Calculated properties

| formula | space group | theory | crystal density [g/cm3] | average nearest-neighbor distance ⟨d_NN⟩ [Å] | unit-cell parameter a [Å] | b [Å] | c [Å] | lattice angle β of the conventional cell [deg] |
|---|---|---|---|---|---|---|---|---|
| LiCuGa2Se3S | Cm, no. 8 | HSE06 | 4.590 | 2.363 | 7.781 | 7.691 | 6.948 | 123.5 |